Simulation summary

bare amorphous InGaZnO4, etch step *In + *OH + HCl(g) → *In-Cl + H2O(g) (HCl turning OH into H2O, with its Cl going to In; once the site has reacted with 1 HCl), 1.16 nm² cell / ωB97M-V//r2SCAN+rVV10 (remark: not checked against measurements; one patch of a glass that a learned potential made; other bonds change too; the path doesn't form the gaseous product; the reference surface relaxed to a lower form) / ETS − E_products(ads): 1.44 eV
Ge(111), with one H on each top Ge atom, etch step (*Ge)GeF3 + HF(g) + H2O(g) → *GeH + GeF4(g) + H2O(g) (HF breaking the last Ge-Ge back bond, with H2O as the proton's relay; once the site has reacted with 2 HF), 1.25 nm² cell / r2SCAN+rVV10 (remark: this method missed its lab check on barriers; a barrierless path may exist; a lower path may exist; may include the relief of strain in an etched pit; other bonds change too) / transition-state energy relative to the adsorbed products: 0.63 eV
OH-terminated α-cristobalite SiO₂(101) (4.9 single silanols/nm²), etch step (*NH)3SiF + CH3F(g) → (*NH)2SiF2 + *NH(CH3) (CH3F breaking the Si-N back bond; NH in place of three of the site's O neighbours), surface area of 1.63 nm² per cell / rev-vdW-DF2//r2SCAN+rVV10 (remark: r2SCAN+rVV10 missed its lab check on barriers) / reverse reaction barrier with an intermediate as the initial state: 2.60 eV
clean β-Ga₂O₃(010) surface, etch step *GaF + HF(g) → *GaF-F + H (on 1 O), where F is shared with Ga (HF splitting its H-F bond; once the site has reacted with 1 HF), simulation cell of 1.37 nm² / HSE06-D3(BJ)//r2SCAN+rVV10 (remark: not checked against measurements; a barrierless path may exist; a higher saddle may lie on the way; a lower path may exist; a surface atom is also pulled from its site; the molecule first splits at other atoms; the saddle covers only a later part of the step; the saddle covers only part of the step; the surface is metastable, as it has a lower form) / back-reaction barrier: 0.17 eV
As dangling bond backed by one As atom, one Ga atom and one In atom near the Al₂O₃ interface with the As-terminated (001) face of In₀.₅Ga₀.₅As, 1.3 Å into the In0.5Ga0.5As from interface 1, the upper As-terminated (001) face of In0.5Ga0.5As against Al2O3, total charge 0, reaction: As• + NH3 → As-NH2 + H / r2SCAN+rVV10 (remark: one path at one site in one model; the released atom ends up bonded, not free; an end point may not be fully relaxed; may include a change elsewhere in the stack; more than one step, with one saddle converged; the path dips below its end; not checked against measurements) / back-reaction barrier, Eb,rev: 0.60 eV
O-precovered W(110) (0.5 ML, 3-fold hollows, 2×1 overlayer), reaction Hf(NMe2)4 → Hf(NMe2)3* + NMe2* (dissociative adsorption), A = 1.13 nm² per surface cell / RPBE//r2SCAN+rVV10 (remark: r2SCAN+rVV10 missed its lab check on barriers; a higher saddle may lie on the way; a lower path may exist; crowded by its periodic images; the saddle covers only a later part of the step; the saddle covers only part of the step) / reverse barrier height Eb,rev: 0.07 eV
near-interfacial oxygen vacancy in the HfSiO₄/Si(001) system, 7.1 Å into the amorphous HfSiO4 from interface 1, the upper (001) face of Si against HfSiO4, total charge +1, reaction: H in the O vacancy → the vacancy + H on a nearby anion / HISS (remark: one path at one site in one model; the products have a lower arrangement; not checked against measurements) / back-reaction barrier, Eb,rev: 0.61 eV / ΔE_rxn: 2.35 eV
bare (101̄0) facet of GaN, etch step *GaCl + Cl2(g) → *GaCl-Cl + Cl (on 1 N), where Cl is shared with Ga (Cl2 splitting its Cl-Cl bond; once the site has reacted with 1 Cl2), surface area of 0.99 nm² per cell / HSE06-D3(BJ)//r2SCAN+rVV10 (remark: not checked against measurements; a barrierless path may exist; a higher saddle may lie on the way; a lower path may exist; other bonds change too; the product is barely a minimum; the product isn't quite the equation's; the saddle covers only a later part of the step; the saddle covers only part of the step) / transition-state energy relative to the final state, ETS − EFS: 0.05 eV
Si₀.₅Ge₀.₅(100)-(2×1) surface, each dimer atom capped by one F, etch step F(g) → F (on its neighbour Si), with the surface's Si-Si parted (the first reaction of F• near the Ge-Si back bond of (*Ge)(*Si)(*SiF)GeF), near the site: one Si atom starts bonded to Si at 2.34, Si at 2.37, Si at 2.37, Ge at 2.40 Å, 1.22 nm² cell / r2SCAN+rVV10 (remark: this method missed its lab check on barriers; a barrierless path may exist; a lower path may exist; another bond may react more easily; one random arrangement of the alloy; semilocal DFT tends to lower or remove radicals' barriers; the etchant has already bound at the start; the saddle covers only part of the step; the saddle may be that of another motion) / transition-state energy relative to the final state, ETS − EFS: 0.71 eV
In dangling bond with two P and one O back bonds near the interface between Al₂O₃ and In-terminated InP(001), 0.4 Å into the InP from interface 2, the lower cation-terminated (001) face of InP against Al2O3, total charge 0, reaction: In• + NH3 → In-NH2 + H / r2SCAN+rVV10 (remark: one path at one site in one model; the released atom ends up bonded, not free; not checked against measurements) / back-reaction barrier, Eb,rev: 0.73 eV
SiO₂ on Si₀.₇₅Ge₀.₂₅(001) coherently strained to Si, Si dangling bond (backed by two Si and one Ge, a model of the Pb1 centre) near the interface, 1.0 Å into the Si0.75Ge0.25 from interface 1, total charge +1, reaction: Si-F → bare Si + F in a nearby bond / HISS (remark: one path at one site in one model; the bonds that change differ from those named; the products have a lower arrangement; not checked against measurements) / back-reaction barrier, Eb,rev: 0.08 eV
regular As-As bond near the Al₂O₃/As-terminated GaAs(001) interface, 1.0 Å into the GaAs from interface 1, the upper As-terminated (001) face of GaAs against Al2O3, total charge 0, reaction: As-As + NH3 → As-NH2 + H-As / r2SCAN+rVV10 (remark: one path at one site in one model; the products have a lower arrangement; not checked against measurements) / back-reaction barrier, Eb,rev: 0.05 eV / ΔE_rxn: 1.89 eV
O monovacancy near the interface of HfO₂-capped, Ga-terminated GaAs(001), 0.1 Å into the GaAs from interface 1, the upper cation-terminated (001) face of GaAs against HfO2, total charge 0, reaction: the O vacancy + H2 → 2 H on its cations / HSE (remark: one path at one site in one model; the products have a lower arrangement; not checked against measurements) / back-reaction barrier, Eb,rev: 1.18 eV / ΔE_rxn: 0.33 eV
bare Si(111)-(2×2) surface with adatoms, reaction SbCl3(g) → SbCl2* + Cl* (dissociative adsorption; SbCl2 goes to the Si rest atom and Cl to the Si adatom) at an adatom and the nearest rest atom (bare Si and bare Si), A = 1.54 nm² per surface cell / r2SCAN+rVV10 (remark: this method missed its lab check on barriers; other bonds change too) / reverse barrier height Eb,rev: 1.18 eV